1. As1 Ga4 Sb3 (space group Amm2): PET-OMAD-S (machine-learned potential) formation enthalpy -0.15 eV atom⁻¹
2. Cd1 Mg3 Te4 (space group Cm): PET-OMat-S (machine-learned potential) formation enthalpy -0.78 eV atom⁻¹
3. S1 Sb4 Te5 (space group Pm): r2SCAN+D4 (remark: doubtful: it includes the strain energy of another functional's geometry) formation enthalpy -0.14 eV atom⁻¹
4. Al1 Cu1 O2 (space group I-42d): vdW-DF-cx formation enthalpy -1.97 eV atom⁻¹
5. C3 Ge1 Si2 (space group P6_3mc): PET-MAD-S 1.6 (machine-learned potential) formation enthalpy -0.10 eV atom⁻¹
6. S1 Se5 Sn2 Ti1 (space group P3m1): PET-OMat-S+D3(BJ) (machine-learned potential) formation enthalpy -0.62 eV atom⁻¹
7. BeCd3Hg3S7 (space group R3m): PBE formation enthalpy -0.47 eV atom⁻¹
8. Pd1 Se4 Zr1 (space group P2/m): WC (remark: doubtful: it includes the strain energy of another functional's geometry) formation enthalpy -0.74 eV atom⁻¹